Simulation summary

- Al4 Ba1 Mg8 (No. 139), Ne_i: r2SCAN meta-GGA binding energy E_b of one inserted Ne atom -1.98 eV, change in cell volume induced by one extra neon atom 17.6 Å3, M_tot(host cell + one Ne atom) − M_tot(host cell) 0.00 μB